Simulation summary

1. YAlN2 [C2/m]: GGA-PBEsol density 5.144 g/cm³, mean distance to the nearest neighbour 2.154 Å, lattice constant a 10.54 Å, lattice constant b 3.176 Å, lattice constant c 5.626 Å, β of the conventional cell 99.35 °
2. CaAs [P63/mmc], started as wurtzite: r2SCAN meta-GGA density 2.869 g/cm³, mean distance to the nearest neighbour 2.934 Å, lattice constant a 5.118 Å, lattice constant c 5.869 Å, shortest distance from Ca to another atom 2.934 Å
3. NiZn7 [Fm-3m]: r2SCAN meta-GGA density 8.064 g/cm³, mean distance to the nearest neighbour 2.659 Å, lattice constant a 7.520 Å, mean distance from the Ni site to its 12 nearest neighbours 2.659 Å
4. CsCl-type CoSi, -4.5% (001) biaxial strain: r2SCAN meta-GGA density 7.023 g/cm³, mean distance to the nearest neighbour 2.380 Å, shortest distance from Co to its first shell of neighbours 2.380 Å, longest distance from Co to its first shell of neighbours 2.380 Å, strain normal to the (001) plane 7.027 % [lab value: unstrained CoSi (P213): density 6.56 g/cm³ (300 K)]
5. cubic Si [Ia-3, #206], +3.6% uniaxial deformation along [001]: r2SCAN meta-GGA density 2.479 g/cm³, mean distance to the nearest neighbour 2.326 Å, shortest distance from Si to its first shell of neighbours 2.326 Å, longest distance from Si to its first shell of neighbours 2.439 Å, mean transverse strain -0.550 % [lab value: Si (Si-III (gamma), cubic, Ia-3): density 2.559 g/cm³ (metastable, after pressure release)]
6. YSc4Ir5 [P4/mmm], +0.8% biaxial strain in the (001) plane: r2SCAN meta-GGA density 11.71 g/cm³, mean distance to the nearest neighbour 2.803 Å
7. hexagonal AlZnDy [P-62m, #189]: GGA-PBEsol density 7.160 g/cm³, mean distance to the nearest neighbour 2.773 Å, lattice constant a 6.998 Å, lattice constant c 4.181 Å, mean distance from the Dy site to its 15 nearest neighbours 3.256 Å
8. hexagonal CdV3N2 [P6_3/mmc, #194]: r2SCAN meta-GGA density 7.123 g/cm³, mean distance to the nearest neighbour 2.147 Å, lattice constant a 2.901 Å, lattice constant c 18.77 Å, mean distance from the Cd site to its 12 nearest neighbours 2.922 Å
9. rhombohedral CuLaN3 [R-3m, #166]: r2SCAN meta-GGA density 6.910 g/cm³, mean distance to the nearest neighbour 2.104 Å, lattice constant a 5.494 Å, lattice constant c 6.743 Å, mean distance from the N site to its 2 nearest neighbours 1.944 Å
10. cubic MgLi2Ge [F-43m, #216]: r2SCAN meta-GGA density 2.825 g/cm³, mean distance to the nearest neighbour 2.766 Å, lattice constant a 6.387 Å, mean distance from the Ge site to its 8 nearest neighbours 2.766 Å
11. Fe3Cd2B2 [Cmmm]: GGA-PBEsol density 8.470 g/cm³, mean distance to the nearest neighbour 2.238 Å, lattice constant a 2.849 Å, lattice constant b 20.26 Å, lattice constant c 2.812 Å, mean distance from the Cd site to its 14 nearest neighbours 2.885 Å
12. trigonal Hg6Mg2S5Se3 [P3m1, #156]: r2SCAN meta-GGA density 6.454 g/cm³, mean distance to the nearest neighbour 2.551 Å, lattice constant a 4.225 Å, lattice constant c 27.45 Å, mean distance from the Hg site to its 4 nearest neighbours 2.608 Å
13. tetragonal InCuOTe [P4/nmm, #129]: r2SCAN meta-GGA density 7.275 g/cm³, mean distance to the nearest neighbour 2.414 Å, lattice constant a 3.919 Å, lattice constant c 9.570 Å, mean distance from the In site to its 4 nearest neighbours 2.203 Å
14. orthorhombic Pd3TaSi5 [Imm2, #44]: r2SCAN meta-GGA density 7.123 g/cm³, mean distance to the nearest neighbour 2.489 Å, lattice constant a 4.074 Å, lattice constant b 13.07 Å, lattice constant c 5.607 Å, mean distance from the Pd site to its 8 nearest neighbours 2.537 Å
15. CsRbF4 [P4/mmm]: r2SCAN meta-GGA density 4.075 g/cm³, mean distance to the nearest neighbour 2.218 Å
16. tetragonal SnNiRe [P4/nmm, #129]: r2SCAN meta-GGA density 12.10 g/cm³, mean distance to the nearest neighbour 2.528 Å